Simulation summary

compound	space group	system	method	remark	result
F interstitial in an amorphous In-Ga mixed oxide (In:Ga = 1:1 by moles of metal)	-	-	HISS	a learned potential made the glass; not checked against measurements; a lower hop is often missed; one hop doesn't show how mobile it is	site-to-site standard deviation of the lowest single-hop migration barrier of F in charge state -1 0.37 eV
unsupported (001) nanosheet comprising 6 cationic layers of orthorhombic Pca21-Hf₀.₅Zr₀.₅O₂	-	polar axis c, Hf and Zr in alternate planes, 1×2 cell, with 2 × (OH⁻ added on the positive face and H⁺ added on the negative face), doped with 1 Ba for Hf and 1 O vacancy per 53 Å² cell, dopants in the outermost cation layer at the polarization's positive face	one-shot HSE06 on r2SCAN+rVV10 orbitals and geometries	the same calculation in r2SCAN+rVV10 missed its lab check; includes a lasting rearrangement of the host; includes a rearrangement of a face with the dopants in the middle	Ba segregation energy relative to the film center, negative if favourable -2.153 eV per Ba
Ga₂O₃ in the amorphous state	-	Ga atom (bonded to 4 O; 2.49 Å from the defect) at an O vacancy (charge +2; the missing O was bonded to 3 Ga; nearest metals Ga at 1.8 Å, Ga at 2.5 Å, Ga at 2.5 Å, Ga at 2.5 Å and Ga at 3.1 Å)	HSE06 on r2SCAN geometries	such values missed their lab check; a learned potential made the glass; includes a lasting rearrangement of the glass	⁷¹Ga C_Q -14.0 MHz
ditungsten carbide	P-31m	Crᵢ migration	RPBE on r2SCAN geometries	-	μ(Cr) at the transition state 0 Bohr magnetons
amorphous In-Ga-Zn oxide (In:Ga:Zn = 1:2:1)	-	Ga atom (bonded to 4 O; 3.71 Å from the defect) at interstitial H (charge -1; as a hydroxyl; nearest metals In at 2.5 Å, Zn at 2.6 Å, In at 2.7 Å, In at 2.7 Å and Zn at 2.8 Å)	r²SCAN	such values missed their lab check; a learned potential made the glass; it may ionize in a larger cell; metals trap two of the electrons, and in HSE06 such forms are almost never as stable as charge +1; includes a lasting rearrangement of the glass	⁷¹Ga C_Q 21.4 MHz; EFG asymmetry parameter η 0.38
clean GaAs(110)	-	reaction PH2C(CH3)3(g) → PHC(CH3)3* + H* (dissociative adsorption; PHC(CH3)3 goes to the Ga atom and H to the As atom) at two bonded surface atoms (bare Ga and bare As), 1.35 nm² cell	ωB97M-V//r2SCAN+rVV10	not checked against measurements	E_ads of the unreacted molecule (negative = bound) -1.21 eV; ΔE_rxn from the separated reactants to the product -0.65 eV
amorphous multicomponent oxide with In, Ga and Zn cations in a mole ratio of 10:1:1	-	O atom (bonded to 2 In and 1 Ga; 2.89 Å from the defect) at an O vacancy with one H 2.6 Å away (charge -1; as H on metal; the missing O was bonded to 3 In; the metals nearest to the vacant site are In at 1.9 Å, In at 2.2 Å, In at 2.3 Å, In at 2.9 Å and Zn at 3.2 Å)	r²SCAN	such values missed their lab check; a learned potential made the glass; it may ionize in a larger cell; metals trap two of the electrons, and in HSE06 such forms are almost never as stable as charge +1	¹⁷O NMR quadrupolar coupling parameter C_Q 3.70 MHz; EFG asymmetry parameter η 0.69
α-cristobalite SiO₂(101) with 4.9 Q³ silanols/nm²	-	C atom (in C5H7NiO2; bonded to H and 2 C) of the adsorbed product of the step O-H* + Ni(acac)2 → O-Ni(acac)* + Hacac, coverage 0.61 per nm²	r2SCAN ΔSCF on r2SCAN+rVV10 geometries	not checked against measurements; the product may have lower forms	core-level C 1s binding-energy shift (relative to C bonded to H and 2 C in gaseous Ni(acac)2) 0.56 eV; initial-state part of the C 1s shift (relative to C bonded to H and 2 C in gaseous Ni(acac)2) 0.94 eV; final-state (screening) part of the C 1s shift (relative to C bonded to H and 2 C in gaseous Ni(acac)2) -0.38 eV
reactant-side complex (gas-phase ligand exchange, SnH₃Cl + AlH₃ → SnH₄ + AlH₂Cl)	-	singlet	PBE0-D3(BJ)//ωB97X-D3(BJ)	not checked against measurements	298 K enthalpy referenced to the isolated reactants -53.7 kJ mol⁻¹
amorphous In-Ga-O with In:Ga = 3:1	-	In atom (bonded to 6 O; 2.41 Å from the defect) at interstitial H (charge +1; as a hydroxyl; nearest metals In at 2.4 Å, In at 2.6 Å, In at 2.6 Å, In at 2.8 Å and In at 2.9 Å)	r²SCAN	such values missed their lab check, which had only other elements; a learned potential made the glass	C_Q (e²qQ/h) of ¹¹⁵In -147 MHz; EFG asymmetry parameter η 0.39
gas-phase ion-pair formation e⁻ + TaCl4(hfac) → TaCl3(hfac)⁺ + Cl⁻ + e⁻	-	hfac: hexafluoroacetylacetonato	ωB97M-V//ωB97X-D3(BJ)	not checked against measurements	0 K thermochemical threshold energy 7.15 eV
beryllium- and hafnium-codoped wurtzite GaN, with 16.7% and 16.7% of cation sites occupied, respectively	-	stress-free, one quasi-random Ga32Be8Hf8N48 cell	r2SCAN+rVV10	-	mean Born effective charge of N, ⊥ c -2.69 e; average Born effective charge of N along the c axis -2.90 e
amorphous Ga-Zn-O with Ga:Zn = 5:1	-	Ga atom (bonded to 4 O; 3.90 Å from the defect) at an O vacancy holding one H (charge -1; as H on metal; the missing O was bonded to 3 Ga; nearest metals Ga at 1.8 Å, Ga at 1.8 Å, Ga at 2.5 Å, Ga at 3.4 Å and Ga at 3.7 Å)	r²SCAN	such values missed their lab check; a learned potential made the glass; metals trap two of the electrons	⁷¹Ga C_Q 10.9 MHz; EFG asymmetry parameter η 0.06
a free-standing (10-10) film of 8 cation layers cut from hexagonal (P-3m1) La2O3	-	indexed on a 3.9 × 3.9 × 6.1 Å cell, bare	r2SCAN+rVV10	not checked against measurements	layer-resolved ECoN, cation layer 1 from the higher-E_vac surface 4.6; layer-resolved ECoN, cation layer 2 from the higher-E_vac surface 6.0; layer-resolved ECoN, cation layer 3 from the higher-E_vac surface 5.8; layer-resolved ECoN, cation layer 4 from the higher-E_vac surface 6.0; layer-resolved ECoN, cation layer 5 from the higher-E_vac surface 6.0; layer-resolved ECoN, cation layer 6 from the higher-E_vac surface 5.8
a Si dangling bond (backed by two Si and one O) with B in place of the Si near the interface of SiO2 on Si0.75Ge0.25(001) strained to Si	-	0.8 Å into the Si0.75Ge0.25 from interface 2	HISS	one site in one model; shallow levels aren't counted	equilibrium defect charge state across the full band gap of Si₀.₇₅Ge₀.₂₅ 0.00 e
amorphous Ga-Zn-O with Ga:Zn = 1:1	-	Zn atom (neighbours O at 2.02, 2.02 and 2.08 Å; H at 1.58 Å; nearest metal Ga at 2.84 Å; 1.58 Å from the defect) at interstitial H (charge -1; as H on metal; nearest metals Zn at 1.6 Å, Zn at 1.8 Å, Ga at 3.1 Å, Ga at 3.2 Å and Zn at 3.3 Å)	r²SCAN	not checked against measurements; a learned potential made the glass; usually not the lowest form at this charge; without the cell's charged background, about 0.2 eV higher per unit of positive charge; with the core hole its sign may differ	initial-state ΔBE(Zn 1s) vs. the Zn mean in the defect-free film 0.73 eV; initial-state contribution to the Zn 1s binding energy shift, referenced to the same atom with no defect present 0.12 eV
wurtzite AlN with Ca on 16.7% of the cation sites and Ti on 16.7% of the cation sites	-	(0001) film at -1% biaxial strain, one quasi-random Al32Ca8Ti8N48 cell, uniform polarization reversal through the layered hexagonal structure	r2SCAN+rVV10	-	average displacement of the anions with respect to the cations 1.190 Å; Z* of an anion averaged over its travel -3.00 e
otherwise H-terminated Si(001)-(2×1)	-	reaction Ge2H5* + H* → GeH2* + GeH4(g) (elimination from an adsorbed fragment; the group's GeH3 leaves with the other site's H, and its Ge atom bonds to that site) at the two atoms of one dimer (Si-Ge2H5 and Si-H), 2.36 nm² cell	HSE06-D3(BJ)//r2SCAN+rVV10	not checked against measurements; a higher saddle may lie on the way; the saddle covers only part of the step	activation energy, taken as the largest minimum-to-saddle rise 2.60 eV
Si₀.₅Ge₀.₅(100) in which the dimer Si carries OH and the dimer Ge carries H, alternating sides along the row	-	band of the Si-O stretch of OH bonded to Si (mixed with the bend of OH bonded to Si; motion of the slab's own bonds; 2 modes per cell) at the reacting site after the step O-H* + SiMe3(NMe2) → O-SiMe3* + HNMe2, 1.2 nm² cell	r2SCAN+rVV10	not checked against measurements; one random arrangement of the alloy; the product may have lower forms	IIR per cell (E ⊥ surface) 110 km/mol
H/3C-SiC(001)-2×1	-	neutral Ge atom on Si's site, 1.52 nm² cell	r2SCAN+rVV10	-	⟨d(Ge–host)⟩ for the bonds of Ge in the top atomic layer 2.47 Å; mean Ge–host bond length in the third atomic layer (between the dimer rows) 1.96 Å; mean Ge–host bond length in the third atomic layer (under a dimer row) 2.45 Å; average Ge bond length to host neighbours, layer 9 1.95 Å
clean (101)-oriented anatase-type TiO₂ surface	-	Cl atom (bonded to Si, and to Ti of the surface; one of 2 alike) of intact adsorbed SiHCl3, coverage 0.86 per nm²	r2SCAN ΔSCF on r2SCAN+rVV10 geometries	not checked against measurements; at best metastable, as a reacted form is lower	ΔBE(Cl 2p3/2) vs. Cl bonded to Si in SiHCl₃(g) -0.59 eV; Cl 2p3/2 binding-energy shift excluding final-state relaxation, relative to Cl bound to Si in gaseous SiHCl₃ 0.76 eV; screening contribution to the Cl 2p3/2 binding energy shift with respect to Cl bound to Si in gaseous SiHCl₃ -1.35 eV
perovskite SrTiO₃ with 2 Sr replaced by Na and 2 Ti by Ta in a supercell of 8 formula units	-	one quasi-random cell, stress-free, space group Cm, pseudocubic axes a ≤ b ≤ c, single domain at 0 K and fixed strain	r2SCAN+rVV10 with PBEsol's Born charges and ε∞	this method missed its lab check; the field probably drives it into or near another form; the cell is polar, so this may be a frozen ferroelectric's response; its force constants are noisier than usual; omits the quantum motion that keeps real SrTiO3 non-polar	induced polarization P_ind at E = 1 MV/cm (along c, softer polarity) 25.61 μC/cm²; Wst at 1 MV/cm (field along the softer of ±c) 12.15 J/cm³
Ir(111) with a (2×2) O adlayer at quarter-monolayer coverage in fcc hollows	-	band of the rock of CH3 bonded to C (mixed with the C-C stretch of CH3 bonded to C; one mode per cell) at the reacting site after the step Ru(EtCp)2 → C14H17Ru* + H* (Ru(EtCp)2 dissociates at a C-H bond of an ethyl's CH3), 1.0 nm² cell	r2SCAN+rVV10	such values missed their lab check in r2SCAN+rVV10; the product may have lower forms	harmonic vibrational frequency 1082 cm-1
platinum dialuminide	Fm-3m	randomly distributed Pt_Al substitutional defects, 5.8 per 100 lattice sites, or 9% of the Al sites	GGA-PBEsol	-	shortest Pt–Pt distance 2.57 Å; shortest Pt–Al distance 2.44 Å; shortest Al–Al distance 2.84 Å
Ru(0001), with a quarter layer of O in hcp hollows (2×2)	-	F atom (bonded to C) of intact adsorbed CH2F2, coverage 0.99 per nm²	RPBE ΔSCF on r2SCAN+rVV10 geometries	not checked against measurements	F 1s binding energy shift relative to F bonded to C in gas-phase CH₂F₂ (work function of the adsorbate-free surface added) -1.04 eV
planar-constrained hexagonal h-GaN with 33.3% of the cations replaced by Lu	-	clamped to the wurtzite phase's (0001) plane at +1% biaxial strain, one quasi-random Ga32Lu16N48 cell	HSE06 on r2SCAN+rVV10 geometries	this method missed its lab check	theoretical E_gap (counting any defect levels) 2.58 eV
cubic yttrium oxide	-	zirconium incorporated on the yttrium sublattice, charge 0, spin 1/2, on the Y site with 6 O at a mean 2.28 Å, about C3 symmetry, nucleus: O with 1 Zr at 2.25 Å and 3 Y at 2.29 to 2.33 Å, 2.25 Å from the atom with the most spin, mean of 3 alike	r2SCAN on HSE06 geometries	in a test radical the isotropic part was over 25% off the all-electron value	a_iso(¹⁷O) -4.62 MHz; anisotropic ¹⁷O hyperfine coupling constant b (A∥ = a + 2b) -1.52 MHz
EtOH adsorbed on Pt(111), with a quarter layer of O in fcc hollows (2×2)	-	coverage 0.94 per nm², intact	r2SCAN+rVV10	-	total Bader charge summed over the adsorbate atoms, net of nuclear charge 0.12 e; work function shift upon adsorption -0.87 eV
amorphous In-Zn-O with In:Zn = 2:1	-	O atom (neighbours In at 2.11 Å (which has 5 O), In at 2.14 Å (5 O), In at 2.16 Å (6 O), Zn at 2.39 Å (5 O)), defect-free, quenched sample 7, 1 eV broadening, energy scale calibrated to ZnO's measured peak	r2SCAN with half a core hole	not checked against measurements; a learned potential made the glass	absolute height of the 1st of 3 peaks in the oxygen K-edge absorption spectrum 0.97 Mb; O K-edge XAS peak cross-section (peak 2 of 3) 0.92 Mb; σ_peak (O K-edge XAS, peak 3 of 3) 0.96 Mb
amorphous In-Zn oxide (In:Zn = 1:2)	-	O atom (bonded to 3 In and 1 Zn at 1.98 to 2.18 Å), defect-free, quenched sample 3	LAK on r2SCAN geometries	such values missed their lab check; a learned potential made the glass	¹⁷O NMR quadrupolar coupling parameter C_Q -1.78 MHz
amorphous multicomponent oxide with In, Ga and Zn cations in a mole ratio of 1:4:1	-	In atom (bonded to 5 O; 2.44 Å from the defect) at an O vacancy holding one H (charge +1; as H on metal; the missing O was bonded to 1 In and 2 Ga; nearest metals Ga at 1.8 Å, Ga at 1.9 Å, In at 2.4 Å, Ga at 3.2 Å and Ga at 3.5 Å)	HSE06 on r2SCAN geometries	such values missed their lab check, which had only other elements; a learned potential made the glass	C_Q (e²qQ/h) of ¹¹⁵In 293 MHz
P42/nmc tetragonal Hf₀.₅Zr₀.₅O₂, Ca on 6.25% of cation sites, compensating O vacancies on 3.12% of O sites	-	clamped to the polar phase's (001) plane at +2% biaxial strain, in its own lowest orientation, one quasi-random Hf15Zr15Ca2O62 cell	HSE06 on r2SCAN+rVV10 geometries	not checked against measurements; the tetragonal cell is distorted, and is tetragonal only on average	offset of the highest occupied level from that of the polar Pca2_1 film, aligned at the anions -0.05 eV; CBO with respect to the polar Pca21 film, aligned at the anions 0.53 eV